B₄PAsSb₂ (No. 160), neutral point defect Vac_Sb (site 2 of 2), 32-site supercell / DFT-LDA (remark: doubtful: the moment doesn't fit the electron count, so bands are partly filled on this k-mesh) / total magnetic moment per cell: 0.684 Bohr magnetons / maximum local spin moment: 0.514 Bohr magnetons
wurtsalt ZnZrN₂ (No. 156), point defect Ge_N (6-fold site), 1 out of 18 / r²SCAN / total magnetic moment per cell: 1 Bohr magnetons / maximum local spin moment: 0.257 Bohr magnetons
ZnGa₂SnN₄ (No. 25), vanadium atom occupying a Sn lattice site, 1 out of 4 / DFT-LDA / total magnetic moment per cell: 0.969 Bohr magnetons / maximum local spin moment: 0.855 Bohr magnetons
Mg2CdZnO4 (P4/mmm), neutral Mg vacancy (site 2 of 2), 32-atom cell / MS0 (remark: doubtful: the moment doesn't fit the electron count, so bands are partly filled on this k-mesh) / total magnetic moment per cell: 1.13 Bohr magnetons / maximum local spin moment: 0.122 Bohr magnetons
SiO₂ (No. 2), point defect Mg_Si (site 2 of 2), 1 out of 12 / TASK / total magnetic moment per cell: 2.002 Bohr magnetons / maximum local spin moment: 0.467 Bohr magnetons
TiI2O7 (Cmc21), neutral I interstitial, 40-atom cell / TASK (remark: doubtful) / total magnetic moment per cell: 0.333 Bohr magnetons / maximum local spin moment: 0.193 Bohr magnetons
Y₂ScAlN₄ (No. 82), point defect O_N, with 6.25% oxygen / r²SCAN (remark: doubtful: the moment doesn't fit the electron count, so bands are partly filled on this k-mesh) / total magnetic moment per cell: 0.771 Bohr magnetons / maximum local spin moment: 0.033 Bohr magnetons
Cs2LuAgCl6 (Fm-3m), neutral Ag vacancy, 40-atom cell / PBEsol+D3 / total magnetic moment per cell: 0.972 Bohr magnetons / maximum local spin moment: 0.116 Bohr magnetons
6H-SiC (No. 186), point defect Cr_Si (site 3 of 3), 1 out of 24 / r²SCAN / total magnetic moment per cell: 2 Bohr magnetons / maximum local spin moment: 1.830 Bohr magnetons
Ga2SiS (I-42d), Ge substituting for Ga, 1 in 20 / DFT-LDA (remark: doubtful: the moment doesn't fit the electron count, so bands are partly filled on this k-mesh) / total magnetic moment per cell: 0.720 Bohr magnetons / maximum local spin moment: 0.087 Bohr magnetons
LiHZnCO₄ (No. 31), point defect P_O (site 3 of 4), 1 out of 16 / N12 / total magnetic moment per cell: 1.001 Bohr magnetons / maximum local spin moment: 0.359 Bohr magnetons
CsKSeF₆ (No. 149), neutral point defect Seᵢ, 27-site supercell / MGGAC / total magnetic moment per cell: 2 Bohr magnetons / maximum local spin moment: 1.119 Bohr magnetons